First-principles data

| Formula | Symmetry | Case | Theory | Density of states N(E) averaged over approximately E_F ± 0.4 eV [states/eV per atom] |
|---|---|---|---|---|
| Y3GeTe2 | P-3m1 | - | r²SCAN+SOC | 0.323 |
| WPt3 intermetallic | P63/mmc | - | r2SCAN | 0.572 |
| hafnium germanide (Hf5Ge3) | P63/mcm | Sc_Hf (8-fold site), 1 of 20 replaced | SG4 | 0.519 |
| Ba3Zn2Sn4 intermetallic | C2/m | - | BEEF-vdW | 0.333 |